| Formula | Case | Theory | Remark | Core-level Hf 4f7/2 binding energy (from the vacuum level of the adsorbate-free surface, calibrated to one measured line) [eV] |
|---|---|---|---|---|
| non-crystalline HfO2 carrying 6.7 fluorine atoms per nm² of surface | surface Hf atom (bonded to 3 O and 3 F, and to O of the adsorbate; 2.7 Å below the adsorbate-free surface's top heavy atom) beside intact adsorbed iPrOH, coverage 0.84 per nm² | r²SCAN ΔSCF on r²SCAN+rVV10 geometries | its lab check passed, but had no case like this; one small patch, and a learned potential made the glass; the surface is metastable, as it has a lower form; its calibration, in a metal, may not carry over; a bond of the surface opens; less sure for a transition metal in a compound | 22.53 |